Simulation summary

Ru(0001) (clean surface), trimethylaluminium adsorbed on a full inhibitor layer of butanethiol (bound by BuSH → C4H9S* + ½ H2; 5.7 per nm²), less one molecule per cell,, 1.57 nm² cell by transition-state theory on rev-vdW-DF2//r2SCAN+rVV10 (remark: not checked against measurements; with estimated vibrations) => log10 of the rate constant of molecular desorption in s⁻¹ (150 °C) 12.8
amorphous Si3N4 film surface with NH2 and NH site densities of 4.3 and 4.3 nm⁻², respectively, bis(tert-butylimido)bis(dimethylamido)molybdenum adsorbed on a full inhibitor layer of acetylacetone (enol) (bound by Hacac + NH2* → C5H7O2* + NH3; 3.4 per nm²), 1.16 nm² cell by transition-state theory on rev-vdW-DF2//r2SCAN+rVV10 (remark: not checked against measurements; crowded by its periodic images; one patch of a glass that a learned potential made; the slab has a lower form; with estimated vibrations) => log10 of the rate constant of molecular desorption in s⁻¹ (150 °C) 11.7
a-Al2O3 with an OH site density of 7.2 sites/nm², tricarbonyl(trimethylenemethane)ruthenium adsorbed on a full inhibitor layer of acetic acid (bound by AcOH + OH* → C2H3O2* + H2O; 5.4 per nm²), less one molecule per cell,, 1.11 nm² cell by transition-state theory on HSE06-D3(BJ)//r2SCAN+rVV10 (remark: not checked against measurements; one patch of a glass that a learned potential made; the reference layer relaxed to a lower form; the slab has a lower form; with estimated vibrations) => log10 of the rate constant of molecular desorption in s⁻¹ (150 °C) 11.6, log10 of the rate constant of molecular desorption in s⁻¹ (250 °C) 12.8
W(110) (clean surface), Mo(CO)6 adsorbed on a full inhibitor layer of methanesulfonic acid (bound by MeSO3H → CH3SO3* + ½ H2; 6.1 per nm²), 1.48 nm² cell by transition-state theory on optB88-vdW//r2SCAN+rVV10 (remark: not checked against measurements; with estimated vibrations) => log10 of the rate constant of molecular desorption in s⁻¹ (150 °C) 12.1, log10 of the rate constant of molecular desorption in s⁻¹ (250 °C) 13.0
Cu(111) (clean surface), tetrakis(dimethylamido)hafnium adsorbed on a full inhibitor layer of butanethiol (bound by BuSH → C4H9S* + ½ H2; 6.1 per nm²), 1.48 nm² cell by transition-state theory on optB88-vdW//r2SCAN+rVV10 (remark: not checked against measurements; with estimated vibrations) => log10 of the rate constant of molecular desorption in s⁻¹ (150 °C) 11.9
methylated amorphous SiO2 with 2.8 Si-CH3/nm² and 1.4 OH/nm² (model of SiOCH), tricarbonyl(trimethylenemethane)ruthenium adsorbed on a full inhibitor layer of (dimethylamino)dimethyl(octyl)silane (bound by SiMe2(nOct)(NMe2) + H* → SiC10H23* + C2H7N; 0.7 per nm²), 1.45 nm² cell by transition-state theory on ωB97M-V//r2SCAN+rVV10 (remark: not checked against measurements; one patch of a glass that a learned potential made; the slab may have a lower form; with estimated vibrations) => log10 of the rate constant of molecular desorption in s⁻¹ (150 °C) 11.8, log10 of the rate constant of molecular desorption in s⁻¹ (250 °C) 13.0
bare TiN(100), H2 adsorbed on a full inhibitor layer of aniline (bound by aniline → C6H6N* + ½ H2; 4.5 per nm²), 1.78 nm² cell by transition-state theory on r2SCAN+rVV10 (remark: this method missed its lab check on layers' densities and losses) => log10 of the rate constant of molecular desorption in s⁻¹ (150 °C) 12.8
Si(100)-(2×1), with one H on each dimer atom, MoO2Br2 adsorbed, 1.18 nm² cell by transition-state theory on optB88-vdW//r2SCAN+rVV10 (remark: not checked against measurements) => log10 of the rate constant of molecular desorption in s⁻¹ (150 °C) 11.5, log10 of the rate constant of molecular desorption in s⁻¹ (250 °C) 12.6
a-HfO2 with an OH site density of 6.7 sites/nm², tricarbonyl(trimethylenemethane)ruthenium adsorbed on a full inhibitor layer of aniline (bound by aniline + OH* → C6H6N* + H2O; 4.2 per nm²), 1.19 nm² cell by transition-state theory on HSE06-D3(BJ)//r2SCAN+rVV10 (remark: not checked against measurements; one patch of a glass that a learned potential made; with estimated vibrations) => log10 of the rate constant of molecular desorption in s⁻¹ (150 °C) 12.5
hydroxylated m-ZrO2(-111), bridging OH coverage 4.5 nm⁻², H2 adsorbed on a full inhibitor layer of (dimethylamino)trimethylsilane (bound by SiMe3(NMe2) + H* → SiC3H9* + C2H7N; 3.0 per nm²), 1.33 nm² cell by transition-state theory on ωB97M-V//r2SCAN+rVV10 (remark: r2SCAN+rVV10 missed its lab check on layers' densities and losses) => log10 of the rate constant of molecular desorption in s⁻¹ (150 °C) 11.4, log10 of the rate constant of molecular desorption in s⁻¹ (250 °C) 11.3, log10 of the rate constant of molecular desorption in s⁻¹ (350 °C) 11.2, log10 of the rate constant of molecular desorption in s⁻¹ (450 °C) 11.2